Computed values

[DFT (LDA)] wurtzite AlN with Nd on 33.3% of the cation sites, stress-free, one quasi-random Al32Nd16N48 cell, single domain (remark: not checked against measurements): 33 component of the piezoelectric stress tensor e = 1.68 C/m2, 31 component of the piezoelectric stress tensor e = -0.87 C/m2, 15 component of the piezoelectric stress tensor e = -0.66 C/m2, thin-film piezoelectric stress constant e31,f (clamped) = -1.68 C/m2
[DFT-PBEsol] magnesium-doped wurtzite ZnO (33.3% of cation sites), (0001) layer biaxially strained by -3%, one quasi-random Zn32Mg16O48 structure, one polar domain (remark: not checked against measurements): 33 component of the piezoelectric stress tensor e = 0.98 C/m2, 31 component of the piezoelectric stress tensor e = -0.78 C/m2, 15 component of the piezoelectric stress tensor e = -0.61 C/m2, thin-film piezoelectric stress constant e31,f (clamped) = -1.21 C/m2
[r2SCAN+rVV10] Lu,Ta-codoped polar orthorhombic HfO2 (Pca2₁) with 3.12% Lu and 3.12% Ta on the cation sites, zero stress, single Hf30LuTaO64 SQS, single domain, axis 1 ∥ long axis, axis 3 ∥ P (fluorite reference) (remark: not checked against measurements): 33 component of the piezoelectric stress tensor e = -1.40 C/m2, 31 component of the piezoelectric stress tensor e = -1.63 C/m2, 32 component of the piezoelectric stress tensor e = -1.45 C/m2, 15 component of the piezoelectric stress tensor e = -0.24 C/m2, 24 component of the piezoelectric stress tensor e = 0.65 C/m2
[DFT-PBEsol] HfO2:La (Pca2₁, 6.25% cation-site substitution, 1.56% of O sites vacant for charge balance), (111) film, 0% biaxial strain, Hf30La2O63 SQS cell, single domain, axis 1 = long axis, axis 3 ∥ P (fluorite reference) (remark: not checked against measurements): 33 component of the piezoelectric stress tensor e = -1.35 C/m2, 31 component of the piezoelectric stress tensor e = -1.56 C/m2, 32 component of the piezoelectric stress tensor e = -1.44 C/m2, 15 component of the piezoelectric stress tensor e = -0.28 C/m2, 24 component of the piezoelectric stress tensor e = 0.62 C/m2
[r2SCAN+rVV10] ZrO2:K (Pca2₁, 6.25% cation-site substitution, 4.69% of O sites vacant for charge balance), zero stress, single Zr30K2O61 SQS, single domain, axis 1 ∥ long axis, axis 3 ∥ P (fluorite reference) (remark: not checked against measurements; a more distorted form of the stress-free polar phase is lower): 33 component of the piezoelectric stress tensor e = -1.28 C/m2, 31 component of the piezoelectric stress tensor e = -1.25 C/m2, 32 component of the piezoelectric stress tensor e = -1.88 C/m2, 15 component of the piezoelectric stress tensor e = -0.20 C/m2, 24 component of the piezoelectric stress tensor e = 0.50 C/m2
[DFT-PBEsol] wz-Al0.67Sc0.33N with Hf and compensating vacancies on 6.25% and 2.08% of the cation lattice sites, respectively, fully relaxed, single Al28Sc16Hf3N48 SQS, single domain (remark: not checked against measurements): 33 component of the piezoelectric stress tensor e = 2.95 C/m2, 31 component of the piezoelectric stress tensor e = -0.71 C/m2, 15 component of the piezoelectric stress tensor e = -0.20 C/m2, thin-film piezoelectric stress constant e31,f (clamped) = -3.05 C/m2
[DFT-PBEsol] gallium-doped wurtzite Al0.75Sc0.25N (25% of cation sites), fully relaxed, single Al24Sc12Ga12N48 SQS, single domain (remark: not checked against measurements): 33 component of the piezoelectric stress tensor e = 1.96 C/m2, 31 component of the piezoelectric stress tensor e = -0.66 C/m2, 15 component of the piezoelectric stress tensor e = -0.29 C/m2, thin-film piezoelectric stress constant e31,f (clamped) = -1.65 C/m2
[r2SCAN+rVV10] polar orthorhombic (Pca21) HfO2 with Sr on 3.12% of the cation sites and compensating vacancies on 1.56% of the O sites, (001) film at +1% biaxial strain, one quasi-random Hf31SrO63 cell, single domain, axis 1 the long one and 3 along the polarization as counted from fluorite (remark: not checked against measurements): 33 component of the piezoelectric stress tensor e = -1.68 C/m2, 31 component of the piezoelectric stress tensor e = -2.03 C/m2, 32 component of the piezoelectric stress tensor e = -1.65 C/m2, 15 component of the piezoelectric stress tensor e = -0.39 C/m2, 24 component of the piezoelectric stress tensor e = 0.47 C/m2
[r2SCAN+rVV10] layer-ordered wurtzite AlN with In on 16.7% of cation sites, all in every second (0001) cation layer, Al40In8N48 supercell, cell relaxed to zero stress, no domain walls (remark: not checked against measurements): 33 component of the piezoelectric stress tensor e = 1.32 C/m2, 31 component of the piezoelectric stress tensor e = -0.58 C/m2, 15 component of the piezoelectric stress tensor e = -0.37 C/m2, thin-film piezoelectric stress constant e31,f (clamped) = -0.96 C/m2
[DFT-r2SCAN] lutetium-doped wurtzite Al0.67Sc0.33N (4.17% of cation sites), fully relaxed, single Al30Sc16Lu2N48 SQS, single domain (remark: not checked against measurements): 33 component of the piezoelectric stress tensor e = 2.51 C/m2, 31 component of the piezoelectric stress tensor e = -0.72 C/m2, 15 component of the piezoelectric stress tensor e = -0.22 C/m2, thin-film piezoelectric stress constant e31,f (clamped) = -2.38 C/m2
[DFT-PBEsol] Ti-alloyed polar Pca2₁ HfO2 with Ti on 6.25% of cation sites, (111) film, +2% biaxial strain, Hf30Ti2O64 SQS cell, single domain, axis 1 = long axis, axis 3 ∥ P (fluorite reference) (remark: not checked against measurements): 33 component of the piezoelectric stress tensor e = -1.81 C/m2, 31 component of the piezoelectric stress tensor e = -3.44 C/m2, 32 component of the piezoelectric stress tensor e = -2.14 C/m2, 15 component of the piezoelectric stress tensor e = -0.69 C/m2, 24 component of the piezoelectric stress tensor e = 0.58 C/m2
[DFT-r2SCAN] wurtzite-type AlN containing 8.33 at.% substitutional phosphorus on an anion basis, Al48P4N44 supercell, cell relaxed to zero stress, no domain walls (remark: not checked against measurements): 33 component of the piezoelectric stress tensor e = 1.50 C/m2, 31 component of the piezoelectric stress tensor e = -0.49 C/m2, 15 component of the piezoelectric stress tensor e = -0.26 C/m2, thin-film piezoelectric stress constant e31,f (clamped) = -0.88 C/m2
[DFT (LDA)] Ce-alloyed polar Pca2₁ HfO2 with Ce on 6.25% of cation sites, (111) film, -3% biaxial strain, Hf30Ce2O64 SQS cell, single domain, axis 1 = long axis, axis 3 ∥ P (fluorite reference) (remark: not checked against measurements): 33 component of the piezoelectric stress tensor e = -2.31 C/m2, 31 component of the piezoelectric stress tensor e = -0.94 C/m2, 32 component of the piezoelectric stress tensor e = -1.60 C/m2, 15 component of the piezoelectric stress tensor e = 0.00 C/m2, 24 component of the piezoelectric stress tensor e = 0.84 C/m2
[DFT-r2SCAN] polar orthorhombic (Pca21) ZrO2 with La on 6.25% of the cation sites, compensating vacancies on 1.56% of the O sites and uncompensated vacancies on 1.56% of the O sites, stress-free, one quasi-random Zr30La2O62 cell, single domain, axis 1 the long one and 3 along the polarization as counted from fluorite (remark: not checked against measurements; the gap is narrow, which makes responses unsure): 33 component of the piezoelectric stress tensor e = -1.63 C/m2, 31 component of the piezoelectric stress tensor e = -1.86 C/m2, 32 component of the piezoelectric stress tensor e = -1.98 C/m2, 15 component of the piezoelectric stress tensor e = -0.34 C/m2, 24 component of the piezoelectric stress tensor e = 0.66 C/m2
[r2SCAN+rVV10] lanthanum-doped wurtzite AlN (33.3% of cation sites), fully relaxed, single Al32La16N48 SQS, single domain (remark: not checked against measurements): 33 component of the piezoelectric stress tensor e = 1.15 C/m2, 31 component of the piezoelectric stress tensor e = -0.80 C/m2, 15 component of the piezoelectric stress tensor e = -0.81 C/m2, thin-film piezoelectric stress constant e31,f (clamped) = -1.29 C/m2
[DFT-HSE06] magnesium-doped wurtzite ZnO (33.3% of cation sites), fully relaxed, single Zn32Mg16O48 SQS, single domain (remark: not checked against measurements): 33 component of the piezoelectric stress tensor e = 1.31 C/m2, 31 component of the piezoelectric stress tensor e = -0.59 C/m2, 15 component of the piezoelectric stress tensor e = -0.43 C/m2, thin-film piezoelectric stress constant e31,f (clamped) = -1.25 C/m2
[r2SCAN+rVV10] N-doped Pca2₁ ZrO2 with N substituting on 3.12% of the anion sublattice and compensating O vacancies on 1.56% of O sites, (111) film, ε_biaxial = -2%, Zr32O61N2 per cell, monodomain, long axis ∥ x_1, P (vs. fluorite) along +x_3 (remark: not checked against measurements): 33 component of the piezoelectric stress tensor e = -1.67 C/m2, 31 component of the piezoelectric stress tensor e = -0.78 C/m2, 32 component of the piezoelectric stress tensor e = -1.78 C/m2, 15 component of the piezoelectric stress tensor e = -0.07 C/m2, 24 component of the piezoelectric stress tensor e = 0.75 C/m2
[r2SCAN+rVV10] polar orthorhombic (Pca21) Hf0.5Zr0.5O2 with Gd on 12.5% of the cation sites, Ti on 6.25% of the cation sites and compensating vacancies on 3.12% of the O sites, stress-free, one quasi-random Hf13Zr13Gd4Ti2O62 cell, single domain, axis 1 the long one and 3 along the polarization as counted from fluorite (remark: not checked against measurements; the polar phase is strongly distorted): 33 component of the piezoelectric stress tensor e = -0.73 C/m2, 31 component of the piezoelectric stress tensor e = -0.65 C/m2, 32 component of the piezoelectric stress tensor e = -0.65 C/m2, 15 component of the piezoelectric stress tensor e = 0.03 C/m2, 24 component of the piezoelectric stress tensor e = 0.70 C/m2
[DFT (LDA)] wurtzite GaN with In on 16.7% of the cation sites, (0001) film at -1% biaxial strain, one quasi-random Ga40In8N48 cell, single domain (remark: not checked against measurements): 33 component of the piezoelectric stress tensor e = 0.79 C/m2, 31 component of the piezoelectric stress tensor e = -0.60 C/m2, 15 component of the piezoelectric stress tensor e = -0.40 C/m2, thin-film piezoelectric stress constant e31,f (clamped) = -0.81 C/m2
[r2SCAN+rVV10] noncentrosymmetric orthorhombic Pca2₁ polymorph of Hf0.5Zr0.5O2, (111) film, -2% biaxial strain, Hf16Zr16O64 SQS cell, single domain, axis 1 = long axis, axis 3 ∥ P (fluorite reference) (remark: not checked against measurements): 33 component of the piezoelectric stress tensor e = -1.94 C/m2, 31 component of the piezoelectric stress tensor e = -1.23 C/m2, 32 component of the piezoelectric stress tensor e = -1.75 C/m2, 15 component of the piezoelectric stress tensor e = -0.15 C/m2, 24 component of the piezoelectric stress tensor e = 0.72 C/m2
[DFT-HSE06] Al–Ga co-doped polar o-phase ZrO2 (Pca2_1) with Al on 6.25% and Ga on 6.25% of cation sites, compensated by vacancies on 3.12% of O sites, zero stress, single Zr28Al2Ga2O62 SQS, single domain, axis 1 ∥ long axis, axis 3 ∥ P (fluorite reference) (remark: not checked against measurements; the polar phase is strongly distorted): 33 component of the piezoelectric stress tensor e = -1.15 C/m2, 31 component of the piezoelectric stress tensor e = -1.19 C/m2, 32 component of the piezoelectric stress tensor e = -1.40 C/m2, 15 component of the piezoelectric stress tensor e = -0.18 C/m2, 24 component of the piezoelectric stress tensor e = 0.67 C/m2
[DFT-r2SCAN] Hf0.5Zr0.5O2:Ca (Pca2₁, 6.25% cation-site substitution, 3.12% of O sites vacant for charge balance), (111) film, -2% biaxial strain, Hf15Zr15Ca2O62 SQS cell, single domain, axis 1 = long axis, axis 3 ∥ P (fluorite reference) (remark: not checked against measurements): 33 component of the piezoelectric stress tensor e = -1.54 C/m2, 31 component of the piezoelectric stress tensor e = -0.72 C/m2, 32 component of the piezoelectric stress tensor e = -1.87 C/m2, 15 component of the piezoelectric stress tensor e = -0.22 C/m2, 24 component of the piezoelectric stress tensor e = 0.63 C/m2
[DFT-r2SCAN] ZrO2:Sc (Pca2₁, 6.25% cation-site substitution, 1.56% of O sites vacant for charge balance), zero stress, single Zr30Sc2O63 SQS, single domain, axis 1 ∥ long axis, axis 3 ∥ P (fluorite reference) (remark: not checked against measurements): 33 component of the piezoelectric stress tensor e = -1.25 C/m2, 31 component of the piezoelectric stress tensor e = -1.63 C/m2, 32 component of the piezoelectric stress tensor e = -1.72 C/m2, 15 component of the piezoelectric stress tensor e = -0.25 C/m2, 24 component of the piezoelectric stress tensor e = 0.71 C/m2
[DFT-PBEsol] wurtzite Al0.75Sc0.25N with substitutional Hf (8.33% of cations) and substitutional C (8.33% of anions), fully relaxed, single Al32Sc12Hf4C4N44 SQS, single domain (remark: not checked against measurements): 33 component of the piezoelectric stress tensor e = 2.79 C/m2, 31 component of the piezoelectric stress tensor e = -0.80 C/m2, 15 component of the piezoelectric stress tensor e = -0.23 C/m2, thin-film piezoelectric stress constant e31,f (clamped) = -2.59 C/m2
[DFT-PBEsol] polar orthorhombic (Pca21) HfO2 with Ca on 6.25% of the cation sites and compensating vacancies on 3.12% of the O sites, (001) film at 0% biaxial strain, one quasi-random Hf30Ca2O62 cell, single domain, axis 1 the long one and 3 along the polarization as counted from fluorite (remark: not checked against measurements): 33 component of the piezoelectric stress tensor e = -1.11 C/m2, 31 component of the piezoelectric stress tensor e = -1.11 C/m2, 32 component of the piezoelectric stress tensor e = -1.35 C/m2, 15 component of the piezoelectric stress tensor e = -0.18 C/m2, 24 component of the piezoelectric stress tensor e = 0.56 C/m2
[DFT-r2SCAN] boron-doped wurtzite AlN (4.17% of cation sites), (0001) layer biaxially strained by +1%, one quasi-random Al46B2N48 structure, one polar domain (remark: not checked against measurements): 33 component of the piezoelectric stress tensor e = 1.63 C/m2, 31 component of the piezoelectric stress tensor e = -0.49 C/m2, 15 component of the piezoelectric stress tensor e = -0.18 C/m2, thin-film piezoelectric stress constant e31,f (clamped) = -0.97 C/m2
[DFT-HSE06] La,W-codoped polar orthorhombic ZrO2 (Pca2₁) with 6.25% La and 3.12% W on the cation sites, zero stress, single Zr29La2WO64 SQS, single domain, axis 1 ∥ long axis, axis 3 ∥ P (fluorite reference) (remark: not checked against measurements): 33 component of the piezoelectric stress tensor e = -1.53 C/m2, 31 component of the piezoelectric stress tensor e = -2.48 C/m2, 32 component of the piezoelectric stress tensor e = -1.86 C/m2, 15 component of the piezoelectric stress tensor e = -0.43 C/m2, 24 component of the piezoelectric stress tensor e = 0.56 C/m2
[r2SCAN+rVV10] (Ca, Zr)-codoped w-GaN with Ca on 4.17% and Zr on 4.17% of cation sites, fully relaxed, single Ga44Ca2Zr2N48 SQS, single domain (remark: not checked against measurements): 33 component of the piezoelectric stress tensor e = 1.02 C/m2, 31 component of the piezoelectric stress tensor e = -0.47 C/m2, 15 component of the piezoelectric stress tensor e = -0.32 C/m2, thin-film piezoelectric stress constant e31,f (clamped) = -0.79 C/m2
[DFT-PBEsol] (Ga, Gd)-codoped w-AlN with Ga on 8.33% and Gd on 8.33% of cation sites, fully relaxed, single Al40Ga4Gd4N48 SQS, single domain (remark: not checked against measurements): 33 component of the piezoelectric stress tensor e = 1.56 C/m2, 31 component of the piezoelectric stress tensor e = -0.59 C/m2, 15 component of the piezoelectric stress tensor e = -0.39 C/m2, thin-film piezoelectric stress constant e31,f (clamped) = -1.15 C/m2
[DFT-r2SCAN] ZrO2:Ga (Pca2₁, 12.5% cation-site substitution, 3.12% of O sites vacant for charge balance), (111) film, +2% biaxial strain, Zr28Ga4O62 SQS cell, single domain, axis 1 = long axis, axis 3 ∥ P (fluorite reference) (remark: not checked against measurements; the polar phase is strongly distorted): 33 component of the piezoelectric stress tensor e = -0.94 C/m2, 31 component of the piezoelectric stress tensor e = -1.41 C/m2, 32 component of the piezoelectric stress tensor e = -1.03 C/m2, 15 component of the piezoelectric stress tensor e = -0.15 C/m2, 24 component of the piezoelectric stress tensor e = 0.82 C/m2
[DFT-PBEsol] yttrium-doped wurtzite AlN (8.33% of cation sites), (0001) layer biaxially strained by +3%, one quasi-random Al44Y4N48 structure, one polar domain (remark: not checked against measurements): 33 component of the piezoelectric stress tensor e = 2.49 C/m2, 31 component of the piezoelectric stress tensor e = -0.54 C/m2, 15 component of the piezoelectric stress tensor e = -0.15 C/m2, thin-film piezoelectric stress constant e31,f (clamped) = -1.72 C/m2
[DFT-PBEsol] Ga,Ta-codoped polar orthorhombic ZrO2 (Pca2₁) with 3.12% Ga and 3.12% Ta on the cation sites, zero stress, single Zr30GaTaO64 SQS, single domain, axis 1 ∥ long axis, axis 3 ∥ P (fluorite reference) (remark: not checked against measurements): 33 component of the piezoelectric stress tensor e = -1.67 C/m2, 31 component of the piezoelectric stress tensor e = -1.95 C/m2, 32 component of the piezoelectric stress tensor e = -1.95 C/m2, 15 component of the piezoelectric stress tensor e = -0.31 C/m2, 24 component of the piezoelectric stress tensor e = 0.83 C/m2